Task: estimate the PBE+D3(BJ) result for a two-dimensional crystal of monoclinic Ga3SeS2 [C2/m, monoclinic] (1 ML).
Answer: cleavage energy E_cl 0.30 J/m^2